compound & symmetry & theory & color coordinate L* & a* & b* coordinate in CIELAB colour space & C* \\
\hline
V5W11 & P4/mmm & r2SCAN & 79 & 2 & 1 & 2 \\
HfNbIr6 & P4/mmm, no. 123 & r2SCAN & 80 & -2 & -4 & 5 \\
Sr2Ir3PtGa4 & P-4m2 & r2SCAN & 81 & -1 & 4 & 4 \\
CuAuZnAl & F-43m & r2SCAN & 84 & -1 & 0.00 & 1 \\
Sc8CS3 & R-3m, no. 166 & r2SCAN & 70 & 3 & 4 & 5 \\
Hf3C2P & P63/mmc, no. 194 & r2SCAN & 77 & -9 & 6 & 11 \\
Lu2Fe2O7 & Fd-3m & r²SCAN+U & 47 & 0.00 & -10 & 10 \\
Zr5AlSn3 & P63/mcm, no. 193 & r2SCAN & 76 & 1 & 5 & 5 \\
AlTa4S8 & P63/mmc & r2SCAN & 65 & -6 & -5 & 8 \\
NiRhZn3 & Cmcm, no. 63 & r2SCAN & 80 & -1 & 6 & 6 \\
Ba3Mg2P4 & C2/m, no. 12 & r²SCAN+rVV10 & 64 & -1 & -3 & 3 \\
LuCo3B2 & P6/mmm, no. 191 & r2SCAN & 76 & 4 & 5 & 7 \\